Computed values

Crystal; Space group; System; Functional; Result
trigonal Ga1 In3 Se4; #156; -; PBE+D3(BJ); "unit cell dimension a 3.955 Å; unit cell dimension c 16.55 Å"
trigonal Ge1 Si3; #156; arsenic replacing silicon (site 8 of 9), 1 out of 36; GGA-PBE; "unit cell dimension a 3.929 Å; unit cell dimension c 19.13 Å; ⟨d⟩ from the doped site to its 4 NNs 2.468 Å; volumetric strain based on volume per atom 0.161 %"